A Zn atom (bonded to 4 O; 3.87 Å from the defect) at interstitial H (charge -1; as a hydroxyl; nearest metals Zn at 2.2 Å, Zn at 2.7 Å, In at 2.7 Å, Zn at 2.7 Å and Zn at 2.8 Å) in amorphous In-Ga-Zn oxide (In:Ga:Zn = 1:1:4) was studied in LAK on r²SCAN geometries (remark: such values missed their lab check; a learned potential made the glass; it may ionize in a larger cell; metals trap two of the electrons, and in HSE06 such forms are almost never as stable as charge +1), where its quadrupole coupling C_Q of ⁶⁷Zn equals 22.0 MHz.
Within ωB97X-D3(BJ), gaseous CFCl⁻ (doublet, anion of: chlorofluoromethylene) is found to have a harmonic wavenumber (mode 1 of 3 in ascending order) of 273 cm-1, a harmonic wavenumber (mode 2 of 3 in ascending order) of 473 cm-1 and a harmonic wavenumber (mode 3 of 3 in ascending order) of 918 cm-1.
the reaction CH3CH(C)NCHCNC* → CH3CH(C)NCHC* + CN* on Ni(111) was studied in optB88-vdW//rev-vdW-DF2 (remark: the same calculation in rev-vdW-DF2 missed its lab check), where its activation barrier from the adsorbed reactant equals 0.61 eV.
Within transition-state theory on ωB97M-V//r²SCAN+rVV10, the reaction In(CH3)2* → InCH3* + CH3* (decomposition of an adsorbed fragment; the group's CH3 moves to a surface Ga atom that is three or more bonds from its site, and its In atom bonds to a surface N atom that is two bonds from its site) at two bonded surface atoms (Ga-H and N-In(CH3)2) on otherwise clean GaN(10-10) (1.32 nm² cell) (remark: r2SCAN+rVV10 missed its lab check on barriers; the surface rearranged as it relaxed) is found to have a log10 of the rate constant of crossing the barrier in s⁻¹ (700 °C) of 11.4, a log10 of the rate constant of crossing the barrier in s⁻¹ (900 °C) of 11.6 and a log10 of the rate constant of crossing the barrier in s⁻¹ (1100 °C) of 11.7.
Ga substituting for one Ru atom at a depth of 3.0 Å in Ru(10$\bar{1}$0) was studied in rev-vdW-DF2 (remark: this method missed its lab check on pure metals), where its substitution energy (Ga taken from gaseous GaH3 minus 3/2 H2, Ru returned to solid Ru) equals -1.34 eV and its segregation energy (from the like site 4.6 Å deep, negative if this site is favored) equals 0.12 eV.
Within ωB97M-V//ωB97X-D3(BJ), the gas-phase ligand exchange GaF3 + Al(CH3)3 → Ga(CH3)F2 + Al(CH3)2F (remark: not checked against measurements) is found to have a reaction enthalpy at 298 K of -144.7 kJ/mol, a Gibbs energy of reaction at 100 °C and 1 bar of -152.2 kJ/mol, a Gibbs energy of reaction at 200 °C and 1 bar of -154.1 kJ/mol, a Gibbs energy of reaction at 300 °C and 1 bar of -156.0 kJ/mol and a Gibbs energy of reaction at 400 °C and 1 bar of -157.8 kJ/mol.
the reaction Al(CH3)I2* → Al(CH3)I* + I* on Al-terminated γ-TiAl(110) was studied in harmonic transition-state theory on optB88-vdW//rev-vdW-DF2 (remark: the same calculation in rev-vdW-DF2 missed its lab check on barriers), where its log10 of the forward rate constant in s⁻¹ (200 °C) equals 12.0, its log10 of the forward rate constant in s⁻¹ (300 °C) equals 12.0, its log10 of the forward rate constant in s⁻¹ (400 °C) equals 12.1, its log10 of the backward rate constant in s⁻¹ (300 °C, per site at unit coverages) equals 12.0 and its log10 of the reaction probability per collision from the gas (300 °C) equals 0.0.
MoCl5 adsorbed on a full inhibitor layer of benzotriazole (bound by benzotriazole → C6H5N3*; 2.0 per nm²) on Mo (110), bare (A = 1.54 nm², P = 10 Pa) was studied in transition-state theory on r²SCAN+rVV10 (remark: not checked against measurements; the inhibitors move aside, over an unknown barrier; with estimated vibrations), where its log10 of the equilibrium fractional coverage by the intact molecule, ignoring reactions (400 °C) equals 0.0.
Within HSE06 on r²SCAN+rVV10 geometries, layered hexagonal (held flat) AlN with Sc on 25% of the cation sites (stress-free, one quasi-random Al36Sc12N48 cell) (remark: not checked against measurements) is found to have an energy relative to the wurtzite phase of 109.7 meV per formula unit.
Within optB88-vdW on rev-vdW-DF2 geometries, an ordered monolayer of the carboxylic acid C13H23F3O2 (R-COOH → RCOO* + H*, R = 12,12,12-trifluorododecyl, H* on a surface anion) on ($\bar{1}$11) face of bare monoclinic HfO$_{2}$ (remark: this kind of calculation missed its lab check) is found to have a packing density with the lowest energy per molecule (out of 2.29 and 4.58) of 2.29 molecules/nm².
RP Ca$_{2}$SnO$_{4}$ (under stress-free conditions) was studied in HSE06 on r²SCAN+rVV10 geometries (remark: not checked against measurements), where its energy relative to 1 perovskite CaSnO3 + 1 rock-salt CaO equals 50.6 meV per formula unit.
Within RPBE//r²SCAN+rVV10, a neutral Al atom on Si's site in clean Si(001)-2×1 terminated by a monolayer of Sb (slab model with a 2.36 nm² lateral cell) (remark: r2SCAN+rVV10 missed its lab check) is found to have a segregation energy from the ninth atomic layer to the second atomic layer (negative if favourable) of -0.54 eV, a segregation energy from the ninth atomic layer to the third atomic layer (between the dimer rows) (negative if favourable) of -0.36 eV, a segregation energy from the ninth atomic layer to the fourth atomic layer (between the dimer rows) (negative if favourable) of -0.23 eV, a segregation energy from the ninth atomic layer to the fourth atomic layer (under a dimer row) (negative if favourable) of 0.12 eV and a segregation energy from the ninth atomic layer to the sixth atomic layer (negative if favourable) of -0.02 eV.
a free pair of neutral cesium and tungsten atoms (collision: head-on, energy: CM frame, electronic state: lowest found) was studied in scalar-relativistic r²SCAN (remark: not checked against measurements), where its distance of closest approach (at 300 eV) equals 1.016 Å, its distance of closest approach (at 1000 eV) equals 0.758 Å and its distance of closest approach (at 3000 eV) equals 0.558 Å.
Within r2SCAN meta-GGA, the 180° domain wall on (21-30) in wurtzite BeO (an IDB* with a kink every 2½ cells, whose step moves those kinks, at +4% biaxial strain across the polar axis) (remark: not checked against measurements) is found to have a wall energy of 203.4 mJ/m², a barrier for the whole wall to move one step of 162.1 mJ/m² and a change in polarization across the wall of 227.6 μC/cm².
Within PBEsol on HSE06 geometries, a Sb atom occupying a Si lattice site in low quartz (SiO$_{2}$) (charge 0, spin 1/2, about C1 symmetry, nucleus: Si with 4 O at 1.60 to 1.63 Å, 3.08 Å from the atom with the most spin) is found to have a net spin on the atom (in its Voronoi cell) of 0.003 electrons.
Within r²SCAN+rVV10, an O atom (in O2S; bonded to S, and to Si of the surface) of reacted SO2 (inserted into a surface Si-Si bond) on Si(100)-(2×1), with one H on each dimer atom (coverage 0.85 per nm²) (remark: other products may be lower) is found to have a bond length O-S of 1.66 Å, a bond length O-Si (to the surface) of 1.67 Å and a height above the adsorbate-free surface's top heavy atom of 1.2 Å.